Calculated properties

DFT-PBE gives Na2TaNbO6 [R3] (remark: without LO-TO splitting) a highest Γ-point phonon frequency of 766 1/cm.
PET-MAD-S 1.6 (machine-learned potential) gives Zn₆MoV [P4/mmm, no. 123] (remark: without LO-TO splitting) a highest Γ-point phonon frequency of 269 1/cm.
MACE-MPA-0 (machine-learned potential) predicts that TaIr₆GeSi [P6̄, no. 174] (remark: without LO-TO splitting) has a highest Γ-point phonon frequency of 260 1/cm.
DFT-PBEsol gives NaSbO2 [P4mm] (+1% biaxial strain in the (110) plane) (remark: without LO-TO splitting) a highest Γ-point phonon frequency of 425 1/cm.